Simulation summary

With detailed balance with unit sticking on r²SCAN+rVV10//rev-vdW-DF2, we obtain for CH2CCH2 adsorbed on Mo(111) (remark: the same calculation in rev-vdW-DF2 missed its lab check on binding energies) a log10 of the desorption rate constant in s⁻¹ at 200 °C of -13.4, a log10 of the desorption rate constant in s⁻¹ at 300 °C of -8.0 and a log10 of the desorption rate constant in s⁻¹ at 400 °C of -4.3.
Calculations on CH2CHCHCH2 adsorbed on Si-terminated C54-TiSi2(111) with detailed balance with unit sticking on rev-vdW-DF2 (remark: this method missed its lab check on binding energies) yield a log10 of the desorption rate constant in s⁻¹ at 200 °C of 5.5, a log10 of the desorption rate constant in s⁻¹ at 300 °C of 7.7 and a log10 of the desorption rate constant in s⁻¹ at 400 °C of 9.2.
With detailed balance with unit sticking on r²SCAN+rVV10//rev-vdW-DF2, we obtain for MoOBr adsorbed on Si-terminated tetragonal MoSi2(112) (remark: the same calculation in rev-vdW-DF2 missed its lab check on binding energies) a log10 of the desorption rate constant in s⁻¹ at 200 °C of -42.4, a log10 of the desorption rate constant in s⁻¹ at 300 °C of -31.8 and a log10 of the desorption rate constant in s⁻¹ at 400 °C of -24.3.
With detailed balance with unit sticking on RPBE//rev-vdW-DF2, we obtain for PH3 adsorbed on Al/Ni-terminated NiAl(110) (remark: the same calculation in rev-vdW-DF2 missed its lab check on binding energies) a log10 of the desorption rate constant in s⁻¹ at 200 °C of 11.6, a log10 of the desorption rate constant in s⁻¹ at 300 °C of 12.2 and a log10 of the desorption rate constant in s⁻¹ at 400 °C of 12.6.
With detailed balance with unit sticking on rev-vdW-DF2, we obtain for the AlCl/Ir(111) adsorption system (remark: this method missed its lab check on binding energies) a log10 of the desorption rate constant in s⁻¹ at 200 °C of -21.3, a log10 of the desorption rate constant in s⁻¹ at 300 °C of -14.9 and a log10 of the desorption rate constant in s⁻¹ at 400 °C of -10.4.
Calculations on Rh(acac)3 adsorbed on Rh(211) (acac: acetylacetonate) with detailed balance with unit sticking on optB88-vdW//rev-vdW-DF2 (remark: the same calculation in rev-vdW-DF2 missed its lab check on binding energies) yield a log10 of the desorption rate constant in s⁻¹ at 200 °C of -10.8, a log10 of the desorption rate constant in s⁻¹ at 300 °C of -5.2 and a log10 of the desorption rate constant in s⁻¹ at 400 °C of -1.4.
Calculations on NO adsorbed on Ru(10-15) with detailed balance with unit sticking on r²SCAN+rVV10//rev-vdW-DF2 (remark: the same calculation in rev-vdW-DF2 missed its lab check on binding energies) yield a log10 of the desorption rate constant in s⁻¹ at 200 °C of -18.3, a log10 of the desorption rate constant in s⁻¹ at 300 °C of -12.2 and a log10 of the desorption rate constant in s⁻¹ at 400 °C of -7.8.
Calculations on Al(N(CH3)2)2(CH3O) adsorbed on Al-terminated Al3Ta(110) with detailed balance with unit sticking on rev-vdW-DF2 (remark: this method missed its lab check on binding energies) yield a log10 of the desorption rate constant in s⁻¹ at 200 °C of -14.2, a log10 of the desorption rate constant in s⁻¹ at 300 °C of -8.0 and a log10 of the desorption rate constant in s⁻¹ at 400 °C of -3.7.